Simulation summary

Formula & Space group & System & Method & Remark & Result \\
\hline
CuGe$_3$Te$_4$ & Cmmm, no. 65 & -0.8% uniaxial strain along [001] & LDA & - & density of states within about 0.2 eV of the Fermi energy 0.370 states/eV per atom; energy difference ΔE with respect to the unstrained lattice 0.432 meV atom⁻¹; σ (uniaxial, tension positive) -0.672 GPa \\
TaNbN2 & P-6m2 & - & PBEsol & - & density of states within about 0.2 eV of the Fermi energy 0.196 states/eV per atom; mean Fermi speed 4.352 10⁵ m/s \\
MgSnSTe & P4/mmm, no. 123 & at 1.5 GPa & TPSS & doubtful & density of states within about 0.2 eV of the Fermi energy 0.085 states/eV per atom \\
IrPt & P4/mmm & - & WC & - & density of states within about 0.2 eV of the Fermi energy 1.362 states/eV per atom; mean Fermi speed 4.582 10⁵ m/s \\
Ba$_3$CaAs$_2$O & P4/mmm, no. 123 & - & PBEsol & - & density of states within about 0.2 eV of the Fermi energy 0.224 states/eV per atom \\
WReS$_2$Se$_2$ & P-6m2, no. 187 & +1.5% biaxial strain in the (0001) plane & r2SCAN+rVV10 & - & density of states within about 0.2 eV of the Fermi energy 0.546 states/eV per atom; energy difference ΔE with respect to the unstrained lattice 4.509 meV atom⁻¹; mean biaxial stress (tension positive) 2.310 GPa \\
Li$_2$FeCoP$_2$ & P-4m2, no. 115 & +0.5% biaxial strain in the (001) plane & PBEsol & doubtful: the average over energy may be far from the value at the Fermi level itself, and can even change the other way & density of states within about 0.2 eV of the Fermi energy 0.240 states/eV per atom \\
SMoO$_6$ & P4/mmm, no. 123 & - & PBE & doubtful & density of states within about 0.2 eV of the Fermi energy 0.185 states/eV per atom \\
TiTa$_2$Ge$_2$Si$_4$ & C2, no. 5 & - & r2SCAN & - & density of states within about 0.2 eV of the Fermi energy 0.242 states/eV per atom \\
Ta$_2$WC$_3$ & P-3m1, no. 164 & - & WC & - & density of states within about 0.2 eV of the Fermi energy 0.369 states/eV per atom \\
In3Bi & Fm-3m & on the lattice of Li3Bi & PBEsol & doubtful & density of states within about 0.2 eV of the Fermi energy 0.509 states/eV per atom; mean Fermi speed 11.07 10⁵ m/s \\
YbScSi$_2$ & Amm2, no. 38 & +1.5% biaxial strain in the (100) plane, other dimensions held & SCAN & - & density of states within about 0.2 eV of the Fermi energy 0.541 states/eV per atom; mean Fermi speed 3.640 10⁵ m/s \\
TiWN$_2$ & P-6m2, no. 187 & -1% biaxial strain in the (0001) plane & PBEsol+SOC & doubtful: the average over energy may be far from the value at the Fermi level itself, and can even change the other way & density of states within about 0.2 eV of the Fermi energy 0.449 states/eV per atom \\
BaCaNb$_2$O$_6$ & Pmmm, no. 47 & on the lattice of BaCaTi2O6 & PBEsol & - & density of states within about 0.2 eV of the Fermi energy 0.223 states/eV per atom \\
TaCo & P-6m2, no. 187 & - & optB88-vdW & - & density of states within about 0.2 eV of the Fermi energy 1.420 states/eV per atom; mean Fermi speed 2.823 10⁵ m/s; spin polarization near E$_F$ -17.41 %; maximum atom-resolved spin moment 0.655 μB \\
TiP & P6$_3$/mmc, no. 194 & - & PBE & - & density of states within about 0.2 eV of the Fermi energy 0.385 states/eV per atom \\
NbSnS$_2$Se$_2$ & Cm, no. 8 & +5.4% shear strain between [010] and [100] & LDA & - & density of states within about 0.2 eV of the Fermi energy 0.339 states/eV per atom; energy difference ΔE with respect to the unstrained lattice 5.152 meV atom⁻¹; shear stress 1.575 GPa \\
AlPN$_2$ & P-6m2, no. 187 & on the lattice of AlBN2 & PBE+D3(BJ) & - & density of states within about 0.2 eV of the Fermi energy 0.310 states/eV per atom; mean Fermi speed 7.051 10⁵ m/s \\
NdPtSn & P-62m & - & PBE & doubtful & density of states within about 0.2 eV of the Fermi energy 1.271 states/eV per atom; spin polarization near E$_F$ 74.00 % \\
CaPb2Sb2 & I4/mmm & at 4 GPa & PBEsol & - & density of states within about 0.2 eV of the Fermi energy 0.447 states/eV per atom \\
FePd$_3$PtNi$_3$ & P-4m2, no. 115 & - & PBEsol & - & density of states within about 0.2 eV of the Fermi energy 1.082 states/eV per atom; spin polarization near E$_F$ -53.40 %; maximum atom-resolved spin moment 3.000 μB \\
Au6SnGe & Pmm2 & -2.4% biaxial strain in the (001) plane & PBE & - & density of states within about 0.2 eV of the Fermi energy 0.311 states/eV per atom; energy difference ΔE with respect to the unstrained lattice 4.988 meV atom⁻¹; mean biaxial stress (tension positive) -1.599 GPa \\
InGa$_3$As$_2$Sb$_2$ & Pm, no. 6 & +3.38% shear strain between [001] and [010] & PBE & doubtful & density of states within about 0.2 eV of the Fermi energy 0.069 states/eV per atom \\
Co2Ni2PtSi3 & Pm & - & r2SCAN & - & density of states within about 0.2 eV of the Fermi energy 0.517 states/eV per atom; spin polarization near E$_F$ -15.88 %; maximum atom-resolved spin moment 1.381 μB \\